We ran PBEsol on NaCuO (sodium copper oxide) [I4/mmm] (remark: without LO-TO splitting) and found that its highest zone-center phonon frequency is 605 cm-1.

We ran BLYP on LuMn2O6 [P-31m] and found that its net magnetic moment is 0.6 μB/atom.

We ran PBEsol on Ga₂AlNAs₂ [I-4m2] and found that its lowest optical phonon at the zone centre (negative if imaginary) is 70.94 cm⁻¹.

When Ir6Zn3ZrAl2 [Immm] (+0.75% biaxial strain in the (100) plane) is calculated with PET-OMat-S (machine-learned potential), the volume is 15 Å³/atom.

When Hg4SnSe5 [I4/mmm] is calculated with HSE06, the formation energy is -0.2 eV/atom.

When lithium platinate [C2/m] is calculated with r2SCAN, the volume is 9 Å³/atom.

We ran PET-MAD-S 1.6+D3(BJ) (machine-learned potential) on BeZnTe₂ (beryllium zinc telluride) [Pmn2₁] and found that its lowest optical phonon at the zone centre (negative if imaginary) is 57.24 cm⁻¹.

We ran HSE06 on tristrontium dibismuthide [P-3m1] and found that its calculated smallest direct gap is 0.623 eV.